LaScS2Cl2 (R3m), at 6 GPa by MACE-MPA-0+D3(BJ) (machine-learned potential) => volume 21.7 Å^3/atom